orthorhombic LaPd in No. 63, crystal structure from r2SCAN, cell edges a, c, b in order of increasing length by r2SCAN + SOC + Boltzmann transport with a constant mean free path (remark: not checked against measurements) -> transverse orbital magnetoresistance Δρ/ρ (averaged over three axes, with field times mean free path at 100 T nm) 1.4 %, transverse orbital magnetoresistance Δρ/ρ (averaged over three axes, with field times mean free path at 1000 T nm) 32 %, longitudinal orbital magnetoresistance Δρ/ρ (averaged over three axes, with field times mean free path at 100 T nm) 0.62 %, longitudinal orbital magnetoresistance Δρ/ρ (averaged over three axes, with field times mean free path at 1000 T nm) 16 %
orthorhombic HfPtSi in No. 62, r2SCAN cell and atomic positions, with c > a > b by LAK + Boltzmann transport with a constant mean free path (remark: not checked against measurements; its Fermi surface is small, so slight doping could change this greatly) -> transverse orbital magnetoresistance Δρ/ρ (averaged over three axes, with field times mean free path at 100 T nm) 5.9 %, transverse orbital magnetoresistance Δρ/ρ (averaged over three axes, with field times mean free path at 1000 T nm) 180 %, longitudinal orbital magnetoresistance Δρ/ρ (averaged over three axes, with field times mean free path at 100 T nm) 1.4 %, longitudinal orbital magnetoresistance Δρ/ρ (averaged over three axes, with field times mean free path at 1000 T nm) 17 %
tetragonal CaP₂Pd₂ in No. 139, r2SCAN-relaxed structure by r2SCAN + SOC + Boltzmann transport with a constant mean free path (remark: not checked against measurements) -> transverse orbital magnetoresistance Δρ/ρ (averaged over three axes, with field times mean free path at 100 T nm) 0.25 %, transverse orbital magnetoresistance Δρ/ρ (averaged over three axes, with field times mean free path at 1000 T nm) 13 %, longitudinal orbital magnetoresistance Δρ/ρ (averaged over three axes, with field times mean free path at 100 T nm) 0.20 %, longitudinal orbital magnetoresistance Δρ/ρ (averaged over three axes, with field times mean free path at 1000 T nm) 12 %
YMgIn in P-62m, r2SCAN structure by r2SCAN + SOC + Boltzmann transport with a constant mean free path (remark: not checked against measurements) -> transverse orbital magnetoresistance Δρ/ρ (averaged over three axes, with field times mean free path at 100 T nm) 1.9 %, transverse orbital magnetoresistance Δρ/ρ (averaged over three axes, with field times mean free path at 1000 T nm) 100 %, longitudinal orbital magnetoresistance Δρ/ρ (averaged over three axes, with field times mean free path at 100 T nm) 0.46 %, longitudinal orbital magnetoresistance Δρ/ρ (averaged over three axes, with field times mean free path at 1000 T nm) 11 %
LuAu4 in I4/m, r2SCAN structure by HSE06 + Boltzmann transport with a constant mean free path (remark: not checked against measurements) -> transverse orbital magnetoresistance Δρ/ρ (averaged over three axes, with field times mean free path at 100 T nm) 1.1 %, transverse orbital magnetoresistance Δρ/ρ (averaged over three axes, with field times mean free path at 1000 T nm) 31 %, longitudinal orbital magnetoresistance Δρ/ρ (averaged over three axes, with field times mean free path at 100 T nm) 0.75 %, longitudinal orbital magnetoresistance Δρ/ρ (averaged over three axes, with field times mean free path at 1000 T nm) 20 %
monoclinic Pd₇Se₂ in No. 14, r2SCAN cell and atomic positions, with c > a > b by r2SCAN + Boltzmann transport with a constant mean free path (remark: not checked against measurements) -> transverse orbital magnetoresistance Δρ/ρ (averaged over three axes, with field times mean free path at 100 T nm) 3.8 %, transverse orbital magnetoresistance Δρ/ρ (averaged over three axes, with field times mean free path at 1000 T nm) 77 %, longitudinal orbital magnetoresistance Δρ/ρ (averaged over three axes, with field times mean free path at 100 T nm) 2.4 %, longitudinal orbital magnetoresistance Δρ/ρ (averaged over three axes, with field times mean free path at 1000 T nm) 40 %
orthorhombic AuCa₃ in No. 62, relaxed using the r2SCAN functional, c the shortest axis and b the longest by r2SCAN + Boltzmann transport with a constant mean free path (remark: not checked against measurements) -> transverse orbital magnetoresistance Δρ/ρ (averaged over three axes, with field times mean free path at 100 T nm) 5.8 %, transverse orbital magnetoresistance Δρ/ρ (averaged over three axes, with field times mean free path at 1000 T nm) 120 %, longitudinal orbital magnetoresistance Δρ/ρ (averaged over three axes, with field times mean free path at 100 T nm) 3.3 %, longitudinal orbital magnetoresistance Δρ/ρ (averaged over three axes, with field times mean free path at 1000 T nm) 40 %
tetragonal Al₈Cu₄Lu in No. 139, r2SCAN-relaxed structure by LAK + Boltzmann transport with a constant mean free path (remark: not checked against measurements) -> transverse orbital magnetoresistance Δρ/ρ (averaged over three axes, with field times mean free path at 100 T nm) 3.7 %, transverse orbital magnetoresistance Δρ/ρ (averaged over three axes, with field times mean free path at 1000 T nm) 85 %, longitudinal orbital magnetoresistance Δρ/ρ (averaged over three axes, with field times mean free path at 100 T nm) 1.9 %, longitudinal orbital magnetoresistance Δρ/ρ (averaged over three axes, with field times mean free path at 1000 T nm) 26 %
BaPtSi in P213, r2SCAN structure by r2SCAN + SOC + Boltzmann transport with a constant mean free path (remark: not checked against measurements) -> transverse orbital magnetoresistance Δρ/ρ (averaged over three axes, with field times mean free path at 100 T nm) 1.3 %, transverse orbital magnetoresistance Δρ/ρ (averaged over three axes, with field times mean free path at 1000 T nm) 50 %, longitudinal orbital magnetoresistance Δρ/ρ (averaged over three axes, with field times mean free path at 100 T nm) 0.40 %, longitudinal orbital magnetoresistance Δρ/ρ (averaged over three axes, with field times mean free path at 1000 T nm) 8.5 %
tetragonal Al₂Au₂Sr in No. 129, r2SCAN-relaxed structure by r2SCAN + SOC + Boltzmann transport with a constant mean free path (remark: not checked against measurements) -> transverse orbital magnetoresistance Δρ/ρ (averaged over three axes, with field times mean free path at 100 T nm) 2.3 %, transverse orbital magnetoresistance Δρ/ρ (averaged over three axes, with field times mean free path at 1000 T nm) 82 %, longitudinal orbital magnetoresistance Δρ/ρ (averaged over three axes, with field times mean free path at 100 T nm) 1.0 %, longitudinal orbital magnetoresistance Δρ/ρ (averaged over three axes, with field times mean free path at 1000 T nm) 17 %
tetragonal Au₃Cd₅ in No. 140, r2SCAN-relaxed structure by r2SCAN + Boltzmann transport with a constant mean free path (remark: not checked against measurements) -> transverse orbital magnetoresistance Δρ/ρ (averaged over three axes, with field times mean free path at 100 T nm) 4.2 %, transverse orbital magnetoresistance Δρ/ρ (averaged over three axes, with field times mean free path at 1000 T nm) 70 %, longitudinal orbital magnetoresistance Δρ/ρ (averaged over three axes, with field times mean free path at 100 T nm) 2.9 %, longitudinal orbital magnetoresistance Δρ/ρ (averaged over three axes, with field times mean free path at 1000 T nm) 39 %
bcc thallium, r2SCAN-relaxed structure by PBEsol + Boltzmann transport with a constant mean free path (remark: not checked against measurements; the lattice has imaginary phonons at 295 K in one or more functionals) -> transverse orbital magnetoresistance Δρ/ρ (averaged over three axes, with field times mean free path at 100 T nm) 0.81 %, transverse orbital magnetoresistance Δρ/ρ (averaged over three axes, with field times mean free path at 1000 T nm) 21 %, longitudinal orbital magnetoresistance Δρ/ρ (averaged over three axes, with field times mean free path at 100 T nm) 0.66 %, longitudinal orbital magnetoresistance Δρ/ρ (averaged over three axes, with field times mean free path at 1000 T nm) 11 %